First-principles data

| Formula | Symmetry | Theory | Surface energy [J/m2] |
|---|---|---|---|
| ZnRuO4(110) | Cmmm, no. 65 | r²SCAN | 0.96 |